Computed values

PBE predicts that RhPdAs [P-62m] has a density ρ of 10.36 g/cc, a formation energy ΔEcp relative to the most competing phases of -28 meV/atom, an E_coh of 4.58 eV/atom and a density of states at the Fermi level of 0.26 per eV per atom.